When the gas-phase dissociative electron attachment e⁻ + Si(NMe2)3(OEt) → Si(NMe2)3⁻ + OEt is calculated with ωB97M-V//ωB97X-D3(BJ) (remark: not checked against measurements; a structure keeps a stray imaginary mode), the thermochemical threshold energy at 0 K is 4.10 eV.
We ran r2SCAN-D4//ωB97X-D3(BJ) on the gas-phase dissociative ionization e⁻ + In(hmds) → In + hmds⁺ (rearranged) + 2 e⁻ (hmds: bis(trimethylsilyl)amido) (remark: not checked against measurements) and found that its thermochemical threshold energy at 0 K is 9.13 eV.